Calculated properties

Within HSE06, the aluminum-nitrogen pair (Al_Zn–N_O) in wurtzite ZnO (charge-state-specific ground-state geometry) (remark: the pair may not be bound; not checked against measurements) is found to have a ΔE_form at ε_vol = -1.5% (hydrostatic), q = +1, EF at VBM of -12 meV, a ΔE_form at ε_vol = +1.5% (hydrostatic), q = +1, EF at VBM of 8 meV, a change in defect formation energy at -2% biaxial strain in the (001) plane for charge state +1, with the Fermi level at the VBM of 99 meV, a change in defect formation energy at +2% biaxial strain in the (001) plane for charge state +1, with the Fermi level at the VBM of -87 meV, a ΔE_form (-1% strain, uniaxial stress ∥ [100], q = +1, EF at VBM, most stable orientation) of 31 meV and a ΔE_form (+1% strain, uniaxial stress ∥ [100], q = +1, EF at VBM, most stable orientation) of 4 meV.
Iron substituting for germanium (Fe_Ge) in rutile GeO2 (P42/mnm, #136) (charge-state-specific ground-state geometry) was studied in HSE06 (remark: the supercell may bias an open shell's anisotropy; not checked against measurements), where its ΔE_form at ε_vol = -1.5% (hydrostatic), q = -1, EF at VBM equals 116 meV, its ΔE_form at ε_vol = +1.5% (hydrostatic), q = -1, EF at VBM equals -111 meV, its change in defect formation energy at -2% biaxial strain in the (001) plane for charge state -1, with the Fermi level at the VBM equals 195 meV, its change in defect formation energy at +2% biaxial strain in the (001) plane for charge state -1, with the Fermi level at the VBM equals -139 meV, its ΔE^f (q = -1, EF = Ev, σ ∥ [100], ε = -1%) equals 29 meV and its ΔE^f (q = -1, EF = Ev, σ ∥ [100], ε = +1%) equals -18 meV.
Within HSE06, the tellurium-vacancy pair (Te_P–V_P) in zinc-blende GaP (charge-state-specific ground-state geometry) (remark: not checked against measurements) is found to have a ΔE_form at ε_vol = -1.5% (hydrostatic), q = +2, EF at VBM of 93 meV, a ΔE_form at ε_vol = +1.5% (hydrostatic), q = +2, EF at VBM of -105 meV, a formation energy relative to the unstrained crystal at -2% biaxial strain in the (001) plane, most stable orientation, defect charge +2, Fermi energy at the valence band edge of 169 meV, a formation energy relative to the unstrained crystal at +2% biaxial strain in the (001) plane, most stable orientation, defect charge +2, Fermi energy at the valence band edge of 32 meV, a ΔE_form (-1% strain, uniaxial stress ∥ [110], q = +2, EF at VBM, most stable orientation) of 78 meV and a ΔE_form (+1% strain, uniaxial stress ∥ [110], q = +2, EF at VBM, most stable orientation) of -2 meV.
Mn on Ga's site next to S on N's site in wurtzite GaN (P63mc) (in its lowest form at each charge) was studied in HSE06 (remark: not checked against measurements), where its hydrostatic strain-induced shift in formation energy for charge state q = 0 at ΔV/V = -1.5% equals 292 meV, its hydrostatic strain-induced shift in formation energy for charge state q = 0 at ΔV/V = +1.5% equals -286 meV, its change in defect formation energy at -2% biaxial strain in the (001) plane for charge state 0 equals 555 meV, its change in defect formation energy at +2% biaxial strain in the (001) plane for charge state 0 equals -566 meV, its strain-induced shift in formation energy for the lowest-energy defect orientation, uniaxial stress along [100], -1% strain, q = 0 equals 86 meV and its strain-induced shift in formation energy for the lowest-energy defect orientation, uniaxial stress along [100], +1% strain, q = 0 equals -112 meV.